Simulation summary

cesium metatitanate (No. 63) | r²SCAN+U | net spin moment: 0.00 μ_B/atom
(010)-oriented Cl1 N1 Si1 surface (No. 29) | DFT-r2SCAN | valence band maximum below the vacuum level: 7.72 eV
Ca3RuCu2 (Cmcm) | DFT-r2SCAN | heat of formation: 0.02 eV per atom
Mo1 O6 Sc2 (No. 61) | DFT-r2SCAN | V/N: 11.3 Å³/atom
boron trioxide-II, V_O | r²SCAN, against HSE06's band edges | position of the defect's donor level below E_CBM: 6.97 eV
Ce1 La2 O13 Th4 (No. 1) | DFT-r2SCAN | density: 8.30 g/cc | energy relative to competing phases: 15 meV/atom | cohesive energy: 7.61 eV per atom
Mn1 N2 Ti1 (No. 13) | DFT-r2SCAN | B0: 194 GPa
As3 K8 O24 Re3 Sr2 (No. 143) | DFT-HSE06 | net spin moment: 0.00 μ_B/atom
wurtzite MnO (P63mc), u: 7.0 | the RPA on the spins' coupling (on r²SCAN+U's orbitals) | RPA energy gain of ferromagnetic over antiparallel alignment: -123 meV per magnetic atom | RPA cation–anion–cation exchange constant: -15.4 meV
(100)-oriented Ag1 Cl6 Cs2 Rh1 surface (No. 225) | DFT-r2SCAN | surface energy γ: 0.30 J/m²
Mn2Al5 (P4/mbm) | DFT-r2SCAN | heat of formation: -0.18 eV per atom
berlinite (aluminium phosphate) | derived from diffusion Monte Carlo on cohesion (with LDA's fixed nodes) and from the RPA on formation and cohesion (on r²SCAN's orbitals) | RPA underbinding in the cohesive energy: 0.31 eV per atom
Be1 Cu2 Hg1 O5 (No. 1) | r²SCAN+rVV10 | V/N: 10.2 Å³/atom
TaO2(NO3) (Cmme) | r²SCAN+rVV10 | density: 3.94 g/cc | energy relative to competing phases: 140 meV/atom | cohesive energy: 5.44 eV per atom
Mg1 O5 Sb1 Sc1 (No. 2) | r²SCAN+rVV10 | density: 4.95 g/cc | energy relative to competing phases: 49 meV/atom | cohesive energy: 5.58 eV per atom
Mn1 O4 Si1 V1 (No. 62), transition: Néel | HSE06 fit to orders | Curie–Weiss temperature ΘCW from a spin-model fit to HSE06 energies of magnetic orders: -252 K
Ti2O3 (Immm) | r²SCAN+U | density: 4.23 g/cc [experimental value: Ti2O3 (R-3c): density 4.486 g/cm³ (298 K)]
C1 Mn3 Si1 (No. 63) | DFT-r2SCAN | B0: 187 GPa
Mo19 O48 (No. 1) | r²SCAN+U | density: 3.56 g/cc
(0001)-oriented Ca1 Co4 Nd2 Sr1 surface (No. 156), another cut | DFT-r2SCAN | surface energy γ: 0.50 J/m²
Fe1 O6 Si2 Sr1 (No. 2) | r²SCAN+U | V/N: 13.6 Å³/atom
Mn1 Si4 Ti1 (No. 22) | DFT-r2SCAN | heat of formation: -0.29 eV per atom
S4 Si3 (No. 5) | r²SCAN+rVV10 | calculated E_gap: 1.00 eV
Cr3TeSe2 (R-3m), (01-18) surface | r²SCAN+rVV10 | surface energy γ: 0.68 J/m²